DFT results

Within PBEsol, Mg3ZnO4 (P3m1) ((0001) in-plane biaxial strain of -0.75%) is found to have a theoretical Eg^dir of 2.050 eV.

InGaAl2N4 (I-42m) ((001) in-plane biaxial strain of +2.4%) was studied in GW (G₀W₀@r2SCAN), where its theoretical bandgap equals 3.2 eV.

LaPt4Zn (P-6m2) was studied in SG4, where its mean atomic volume equals 18 Å³/atom.

Within r2SCAN, VWCN (P3m1) (+0.8% uniaxial strain parallel to [11-20]) is found to have a mean atomic volume of 10 Å³/atom.